Computed values

We ran r²SCAN on La2Fe2P2N (#12) (remark: With all its spins parallel, the crystal lies 58 meV per spin above this order in r2SCAN, which is far less than in the model. So its spins don't follow the model, and none of these values can be relied on) and found that its mean Fe spin magnetic moment including the spin polarization it induces is 2.62 μB.

We ran r²SCAN on ScTiRh (P4/nmm) and found that its mean Sc spin magnetic moment including the spin polarization it induces is 0.65 μB.

When V3Cr2Mn (#123) is calculated with r²SCAN, the mean Cr spin magnetic moment including the spin polarization it induces is 1.87 μB and the mean Mn spin magnetic moment including the spin polarization it induces is 2.11 μB.

When GdBiO2Br2 (#99) is calculated with r2SCAN+rVV10, the mean Gd spin magnetic moment including the spin polarization it induces is 7 μB.

When La2NiRh4P3 (#115) is calculated with r²SCAN, the mean Ni spin magnetic moment including the spin polarization it induces is 0.69 μB.

We ran r²SCAN on ScHfCu (#129) and found that its mean Sc spin magnetic moment including the spin polarization it induces is 0.81 μB.

We ran r2SCAN+U on NaDyNiWO6 (#4) and found that its mean Ni spin magnetic moment including the spin polarization it induces is 2 μB.

We ran r²SCAN on Sr3PdIrO6 (#15) and found that its mean Ir spin magnetic moment including the spin polarization it induces is 1 μB.

We ran r2SCAN+rVV10 on TcBr4 (technetium tetrabromide) (#61) and found that its mean Tc spin magnetic moment including the spin polarization it induces is 3 μB.

We ran r²SCAN on Ba3ZnIrO6 (#15) and found that its mean Ir spin magnetic moment including the spin polarization it induces is 1 μB.

When ordered Ba0.5Sr3.5MnTi3O12 (#38) is calculated with r²SCAN, the mean Mn spin magnetic moment including the spin polarization it induces is 2.96 μB.

We ran r2SCAN+U on CoZrSbO6 (#102) and found that its mean Co spin magnetic moment including the spin polarization it induces is 4 μB.